DFT results

Formula; Symmetry; Theory; Remark; Volume [Å3/atom]
Ba2FeNbO6; P4/mmm, No. 123; DFT-PBEsol; not the ground state; 13.1